First-principles data

When a neutral silicon-on-germanium antisite defect (next to 3 Si and 1 Sn) in SnSi₂Ge₃ (P6₃mc, hexagonal) (36-atom cell, from the pure elements) is calculated with TPSS (remark: doubtful: it includes the strain energy of another functional's geometry), the E_form is 0.1 eV.
We ran r²SCAN on a neutral palladium-on-germanium antisite defect in BaPd₂Ge (P6₃/mmc, hexagonal) (32-atom cell) and found that its average outward movement of the atoms coordinating the defect site is 0.051 angstrom and its maximum host-atom displacement is 0.058 angstrom.
We ran HSE on LaAgMo₂O₈ (I4̄, tetragonal) and found that its a-axis lattice constant is 5.391 angstrom and its c is 11.70 angstrom.
As measured, bulk LaIrGe (tI12 (LaPtSi), I41md) has a band gap of 0 eV (a metal, no gap). When LaIrGe(112̄0) surface (P6₃/mmc, hexagonal) (6.4 Å film) is calculated with HISS, the calculated E_g is 0.0 eV.
When a neutral indium-on-gallium antisite defect (next to 2 As and 2 Sb) in In₅Ga₂AsSb₆ (P1, triclinic) (28-atom cell, from the pure elements) is calculated with MACE-MPA-0+D3(BJ) (machine-learned potential), the E_form is 0.0 eV.
We ran EV93 on SrRhO₄ (C2/c, monoclinic) and found that its total magnetic moment per atom is 0.4 μB per atom.
We ran r²SCAN on Zr₃Se₄(001) surface (C2/m, monoclinic) (11.8 Å film) and found that its E_surf is 1.3 J m-2.
When Sr₃TaN₃ (Cmcm, orthorhombic) is calculated with GGA-PBEsol (remark: doubtful), the m_h* (harmonic average over directions) is 1.320 m_e.